Calculated properties

pristine (0001) facet of α-phase Al2O3, surface Al atom (bonded to 3 O, and to N of the adsorbate; 0.5 Å above the adsorbate-free surface's top heavy atom) beside intact adsorbed SiH2(NHtBu)2, surface concentration Γ = 0.73 nm⁻² by PBEsol ΔSCF on r2SCAN+rVV10 geometries (remark: its lab check passed, but had no case like this; partly dissociated, with a bond stretched by over 18%; a bond of the surface opens) => Al 2p3/2 relative binding energy (substrate line set to zero) -0.18 eV